MACE-MPA-0 (machine-learned potential) run on Ti5Ir6Al (Immm) finished: shear modulus (Hill average) = 95.21 GPa, Young's modulus (Hill average) = 252.3 GPa, Poisson's ratio (Hill average) = 0.325, longitudinal speed of sound in a polycrystal = 5.253 km/s, transverse speed of sound in a polycrystal = 2.675 km/s, elastic Debye temperature = 363.8 K